{"compound": "reaction Ir(C2H4)2(acac)* → Ir(C2H4)2* + acac* on Ir(211) precovered with 4.4 Al per nm²", "system": "1.82 nm² cell, acac: acetylacetonate", "method": "harmonic transition-state theory on rev-vdW-DF2", "remark": "this method missed its lab check on clean surfaces' barriers; the barrier may be far too high, as the path may not begin at the reactant's lowest pose; no saddle was found on the path; may be too fast, as any rise to the separated fragments isn't counted", "log10 of the reactive uptake coefficient per gas-surface collision at T = 300 °C": 0.0}
{"compound": "step HCOOH* → HCOO* + H* on p-cymene-precovered Ru(0001) (0.6 p-cymene/nm²)", "system": "1.59 nm² cell, cymene: p-cymene", "method": "harmonic transition-state theory on r2SCAN+rVV10//rev-vdW-DF2", "remark": "the same calculation in rev-vdW-DF2 missed its lab check on clean surfaces' barriers; any barrier to entering the layer is left out", "log10 of the reactive sticking coefficient at 300 °C, neglecting site blocking by the layer": 0.0}
{"compound": "surface reaction RhCl(CO)2_ads → Rh(CO)2_ads + Cl_ads on Rh(211) with 7.5 × 10¹⁴ cm⁻² of preadsorbed CH3", "system": "lateral cell area: 1.07 nm²", "method": "harmonic transition-state theory on RPBE//rev-vdW-DF2", "remark": "the barrier may be too high, as the path starts above the reactants' lowest state; the saddle has no imaginary mode on a rigid slab; may be too fast, as any rise to the separated fragments isn't counted", "log10 of the reactive sticking coefficient at 300 °C, neglecting site blocking by the layer": -18.0}
{"compound": "HCHO(a) → CH2(a) + O(a) on the Mo(110) surface with a preadsorbed chlorine density of 8.9 atoms/nm²", "system": "lateral cell area: 1.12 nm²", "method": "harmonic transition-state theory on RPBE//rev-vdW-DF2", "remark": "the layer rearranges into a higher form than its reference, and a lower one may exist; any barrier to entering the layer is left out", "log10 of the reactive sticking coefficient at 300 °C, neglecting site blocking by the layer": -15.3}
{"compound": "the reaction SiH2I2* → SiHI2* + H* on Ni/Si-terminated NiSi(111) precovered with 1.9 dmap per nm²", "system": "1.54 nm² cell, dmap: 1-dimethylamino-2-propoxide", "method": "harmonic transition-state theory on RPBE//rev-vdW-DF2", "remark": "the layer has a lower arrangement that the search missed", "log10 of the reactive sticking coefficient at 300 °C, neglecting site blocking by the layer": -6.5}
{"compound": "decomposition of CoH(PF3)4* to CoH(PF3)3* + PF3* on PF3-covered Co/Si-terminated CoSi(100) at 2.6 PF3/nm²", "system": "lateral cell area: 1.56 nm²", "method": "harmonic transition-state theory on optB88-vdW//rev-vdW-DF2", "remark": "the same calculation in rev-vdW-DF2 missed its lab check on clean surfaces' barriers; any barrier to entering the layer is left out; an earlier saddle may be higher; may be too fast, as any rise to the separated fragments isn't counted", "log10 of the reactive sticking coefficient at 300 °C, neglecting site blocking by the layer": 0.0}
{"compound": "surface reaction Si2Cl6* → SiCl2SiCl3* + Cl* on silicon-terminated CoSi2(111) precovered with 5.4 CH2CHCH2/nm²", "system": "lateral cell area: 1.12 nm²", "method": "harmonic transition-state theory on r2SCAN+rVV10//rev-vdW-DF2", "remark": "the same calculation in rev-vdW-DF2 missed its lab check on clean surfaces' barriers; the barrier may be too high, as the path starts above the reactants' lowest state; the surface itself rearranges; the layer rearranges into a higher form than its reference, and a lower one may exist; the barrier may be too low, as DFT didn't follow the whole path; may be too fast, as any rise to the separated fragments isn't counted", "log10 of the reactive sticking coefficient at 300 °C, neglecting site blocking by the layer": -13.0}
{"compound": "Co(CH2CHCH2)(CO)3* → Co(CO)3* + CH2CHCH2* on Co(0001)", "method": "harmonic transition-state theory on rev-vdW-DF2", "remark": "this method missed its lab check on barriers; it probably has a faster way to split", "log10 of the reactive uptake coefficient per gas-surface collision at T = 300 °C": 0.0}
{"compound": "reaction AlH3(N(CH3)3)* → AlH3* + N(CH3)3* on Al-terminated γ-TiAl(110) precovered with 3.7 CH3CH(CH3)O per nm²", "system": "lateral cell area: 1.37 nm²", "method": "harmonic transition-state theory on RPBE//rev-vdW-DF2", "remark": "the layer rearranges into a higher form than its reference, and a lower one may exist; the search may have missed a lower arrangement of the layer; the barrier may be far too high, as the top wasn't joined to the reactant; no saddle, as the path falls straight to the products; may be too fast, as any rise to the separated fragments isn't counted", "log10 of the reactive sticking coefficient at 300 °C, neglecting site blocking by the layer": -20.5}
{"compound": "Rh(CH2CHCH2)(CO)2(ads) → Rh(CH2CHCH)(CO)2(ads) + H(ads) on Si-terminated RhSi(011), MnP structure with axes b < a < c, at an I precoverage of 7.6 nm⁻²", "system": "lateral cell area: 1.58 nm²", "method": "harmonic transition-state theory on RPBE//rev-vdW-DF2", "remark": "the layer rearranges into a higher form than its reference, and a lower one may exist; only an estimate, as no saddle converged; may be too fast, as any rise to the separated fragments isn't counted", "log10 of the reactive sticking coefficient at 300 °C, neglecting site blocking by the layer": -51.9}
{"compound": "the reaction HCl* → Cl* + H* on Si-terminated PtSi(011) (axes b < a < c) precovered with 10.1 F per nm²", "system": "1.58 nm² cell", "method": "harmonic transition-state theory on RPBE//rev-vdW-DF2", "remark": "the layer has a lower arrangement that the search missed; the barrier may be far too high, as the path may not begin at the reactant's lowest pose; the surface itself rearranges; counts from the reactant's rearranged layer; the top may be too high, as its layer is in a higher form than the reactant's; may include a further rebuilding of the surface; the saddle is mainly another motion than the bond's breaking", "log10 of the reactive sticking coefficient at 300 °C, neglecting site blocking by the layer": -11.7}
{"compound": "reaction Al(CH3CH(CH2)CH3)3* → Al(CH3CH(CH2)CH3)2* + CH3CH(CH2)CH3* on Al/Ni-terminated NiAl(110) precovered with 1.8 PF3 per nm²", "system": "lateral cell area: 1.64 nm²", "method": "harmonic transition-state theory on RPBE//rev-vdW-DF2", "remark": "the saddle has no imaginary mode on a rigid slab; may be too fast, as any rise to the separated fragments isn't counted", "log10 of the reactive sticking coefficient at 300 °C, neglecting site blocking by the layer": -17.0}
{"compound": "reaction SiH4* → SiH3* + H* on Ni-terminated δ-Ni2Si(100) (axes b < a < c) precovered with 1.9 (EtCp) per nm²", "system": "lateral cell area: 1.57 nm²", "method": "harmonic transition-state theory on optB88-vdW//rev-vdW-DF2", "remark": "the same calculation in rev-vdW-DF2 missed its lab check on clean surfaces' barriers; any barrier to entering the layer is left out", "log10 of the reactive sticking coefficient at 300 °C, neglecting site blocking by the layer": 0.0}
{"compound": "reaction Mo((CH3)3CN)2(N(CH3)2)2* → Mo((CH3)3CN)2(CH3NCH2)(N(CH3)2)* + H* on Si-terminated tetragonal MoSi2(112) precovered with 4.8 Cl per nm²", "system": "lateral cell area: 1.65 nm²", "method": "harmonic transition-state theory on RPBE//rev-vdW-DF2", "remark": "the surface itself rearranges; the layer rearranges into a higher form than its reference, and a lower one may exist; any barrier to entering the layer is left out; may be too fast, as any rise to the separated fragments isn't counted", "log10 of the reactive sticking coefficient at 300 °C, neglecting site blocking by the layer": -63.6}
{"compound": "surface reaction CH4* → CH3* + H* over Al-terminated Al3Ti(110) with a preadsorbed CH3 density of 8.6 per nm²", "system": "lateral cell area: 1.4 nm²", "method": "harmonic transition-state theory on RPBE//rev-vdW-DF2", "remark": "the layer has a lower arrangement that the search missed; the surface itself rearranges; counts from the reactant's rearranged layer; the top may be too high, as its layer is in a higher form than the reactant's; the layer is metastable", "log10 of the reactive sticking coefficient at 300 °C, neglecting site blocking by the layer": -33.6}
{"compound": "reaction AlH3(N(CH3)3)* → AlH2(N(CH3)3)* + H* on Al/Sc-terminated Al3Sc(111) precovered with 3.4 N(CH3)2 per nm²", "system": "lateral cell area: 1.16 nm²", "method": "harmonic transition-state theory on RPBE//rev-vdW-DF2", "remark": "the layer rearranges into a higher form than its reference, and a lower one may exist; may be too fast, as any rise to the separated fragments isn't counted", "log10 of the reactive sticking coefficient at 300 °C, neglecting site blocking by the layer": -15.2}
{"compound": "reaction Ti(N(CH3)2)4* → Ti(CH3NCH2)(N(CH3)2)3* + H* on Si-terminated C54-TiSi2(111) precovered with 8.8 Cl per nm²", "system": "lateral cell area: 1.82 nm²", "method": "harmonic transition-state theory on r2SCAN+rVV10//rev-vdW-DF2", "remark": "the same calculation in rev-vdW-DF2 missed its lab check on clean surfaces' barriers; the layer has a lower arrangement that the search missed; the surface itself rearranges; the layer rearranges into a higher form than its reference, and a lower one may exist; may include a further rebuilding of the surface; may be too fast, as any rise to the separated fragments isn't counted", "log10 of the reactive sticking coefficient at 300 °C, neglecting site blocking by the layer": -14.6}
{"compound": "AlH(CH3)2* → Al(CH3)2* + H* on Ru-precovered, Al-terminated RuAl(100) (22.3 Ru/nm²)", "system": "lateral cell area: 1.07 nm²", "method": "harmonic transition-state theory on optB88-vdW//rev-vdW-DF2", "remark": "the same calculation in rev-vdW-DF2 missed its lab check on clean surfaces' barriers; the layer has a lower arrangement that the search missed; the program warned about an electronic state; the layer is metastable", "log10 of the reactive uptake coefficient per gas-surface collision at T = 300 °C": 0.0}
{"compound": "the reaction AlCl3* → AlCl2* + Cl* on Al-terminated Al3Ta(110) precovered with 5.7 I per nm²", "system": "1.4 nm² cell", "method": "harmonic transition-state theory on RPBE//rev-vdW-DF2", "remark": "any barrier to entering the layer is left out; may be too fast, as any rise to the separated fragments isn't counted", "log10 of the reactive sticking coefficient at 300 °C, neglecting site blocking by the layer": -11.5}